Simulation summary

r²SCAN+rVV10 predicts that monoclinic TcAg₃Br₇ [Cm] has a calculated band-gap energy of 1.2 eV.
r2SCAN gives rhombohedral Au₂AgPdLa₄ [R3̄m] a calculated band-gap energy of 0.0 eV.
r²SCAN+U predicts that BiMn2ScO6 [R3] has a calculated band-gap energy of 0.6 eV.
HSE06 gives hexagonal Mo₆BaTe₆ [P6̄] a calculated band-gap energy of 0.0 eV.